Computed values

Q: What does r2SCAN give for an O atom (bonded to 1 In and 3 Zn; 3.24 Å from the defect) at an O vacancy (charge +2; the missing O was bonded to 3 In; nearest metals In at 2.2 Å, In at 2.4 Å, In at 2.6 Å, In at 3.2 Å and Zn at 3.3 Å) in In-Zn-O in the amorphous phase (In:Zn at. ratio 2:1) (remark: such values missed their lab check; a learned potential made the glass)?
A: The ¹⁷O NMR quadrupolar coupling parameter C_Q is 1.68 MHz and the EFG tensor asymmetry is 0.13.

Task: estimate the detailed balance with unit sticking on RPBE//rev-vdW-DF2 result for SiO on Mo(321) (remark: the same calculation in rev-vdW-DF2 missed its lab check on binding energies).
Answer: log10 of the rate constant for desorption in s⁻¹ at 200 °C -24.0, log10 of the rate constant for desorption in s⁻¹ at 300 °C -17.0 and log10 of the rate constant for desorption in s⁻¹ at 400 °C -12.0

Q: What does PBEsol give for vacancy-mediated Ti diffusion on the Au sublattice in gold (path: the lowest for long-range travel) (remark: this method missed its lab check)?
A: The lowest principal component of the activation elastic dipole tensor, transition state minus the orientation average of the ground state (positive if the crystal expands) is 0.9 eV, the middle eigenvalue of ΔP = P_saddle − ⟨P_ground state⟩, with ⟨ ⟩ the average over orientations (positive for lattice expansion) is 2.1 eV and the highest principal value of the activation elastic dipole tensor (saddle point minus orientation-averaged ground state, positive for expansion) is 7.4 eV.

Task: estimate the r2SCAN+rVV10 result for the etch step (*O)SiF3 + MeOH(g) → *OH + SiF3(OCH3)(g) (MeOH breaking the last Si-O back bond; once the site has reacted with 2 HF) on hydroxylated α-cristobalite SiO2(101) (4.9 OH/nm², single silanols) (cell area 1.63 nm²) (remark: the saddle covers only a later part of the step).
Answer: zero-point vibrational energy (ZPVE) correction to the barrier height from the adsorbed state -0.08 eV and zero-point vibrational energy (ZPVE) contribution to the transition state energy relative to isolated reactants -0.03 eV

Q: What does r2SCAN-D4//ωB97X-D3(BJ) give for the gas-phase ion-pair formation e⁻ + S2 → S⁺ + S⁻ + e⁻ (parent molecule: disulfur) (remark: not checked against measurements)?
A: The thermochemical reaction threshold ΔE(0 K) is 13.00 eV.

Task: estimate the detailed balance with unit sticking on rev-vdW-DF2 result for MoOBr on Si-terminated tetragonal MoSi2(112) (remark: this method missed its lab check on binding energies).
Answer: log10 of the rate constant for desorption in s⁻¹ at 200 °C -41.9, log10 of the rate constant for desorption in s⁻¹ at 300 °C -31.3 and log10 of the rate constant for desorption in s⁻¹ at 400 °C -23.9

Task: estimate the RPBE result for an Ru adatom on Ru(10-10) (remark: the same calculation in r2SCAN+rVV10 missed its lab check on barriers; functionals disagree on its spin; the slab's magnetism may be an artefact).
Answer: lowest-barrier direction's hop activation energy 0.503 eV and adatom migration barrier for hopping in the second most favorable direction 1.073 eV

Task: estimate the ωB97M-V//ωB97X-D3(BJ) result for gaseous (CH3)2CC(O)OH (remark: not checked against measurements).
Answer: adiabatic ionization energy (rearranged cation) 7.08 eV

Q: What does r2SCAN + harmonic transition-state theory give for vacant O site near the boundary between Al2O3 and GaN(0001) (0.8 Å into the amorphous Al2O3 from interface 1, the Ga face, (0001), of GaN against Al2O3, total charge +1, reaction: H in the O vacancy → the vacancy + H on a nearby anion) (remark: one path at one site in one model; only H's modes are counted; no tunnelling; not checked against measurements)?
A: The factor by which the forward reaction is faster with hydrogen than with deuterium at 125 °C is 1.8 and the factor by which the forward reaction is faster with hydrogen than with deuterium at 400 °C is 1.6.

Task: estimate the transition-state theory on HSE06-D3(BJ)//r2SCAN+rVV10 result for the reaction O-H* + MoO2Cl2 → O-MoO2Cl* + HCl at a full inhibitor layer of butanethiol (bound by BuSH + OH* → C4H9S* + H2O; 3.3 per nm²) on amorphous HfO2 with 6.7×10¹⁴ OH/cm² (A = 1.19 nm², P = 10 Pa) (remark: not checked against measurements; from a constrained structure, not a true saddle; one patch of a glass that a learned potential made; the top may be a constrained point on the way into the layer; with estimated vibrations).
Answer: log10 of the net rate per site in s⁻¹ at 250 °C, ignoring competing reactions 1.5, log10 of the net rate per site in s⁻¹ at 400 °C, ignoring competing reactions 1.1 and log10 of the net rate per site in s⁻¹ at 550 °C, ignoring competing reactions 0.8

Q: What does PBEsol on r2SCAN geometries give for Bi substituting for Zr at the I2 intrinsic stacking fault on (0001) in hexagonal zirconium (space group P63/mmc, No. 194) (remark: not checked against measurements)?
A: The ΔE_seg (site adjacent to the fault plane, nearest position, negative = segregation favored) is -0.327 eV.

Q: What does PBEsol ΔSCF on HSE06 geometries give for a C atom (bonded to 3 Si at 1.79 to 1.80 Å; 2.0 Å from the defect's centre; 3.1 Å into the 4H-SiC from the interface at the C face (000-1) of 4H-SiC) at a Si vacancy (charge -2; spin moment 2 μB; 3.9 Å into the 4H-SiC from the interface at the C face (000-1) of 4H-SiC) in a stack of SiO2 on the {0001} faces of 4H-SiC (structural model 4) (remark: atoms' shifts narrowly missed their lab check; one small model of the interface)?
A: The initial-state (IS) core-level shift ΔEIS of C 1s, with the mean binding energy inside defect-free 4H-SiC taken as zero is -1.65 eV and the total minus initial-state C 1s core-level shift, both referenced to the mean line inside defect-free 4H-SiC is -0.61 eV.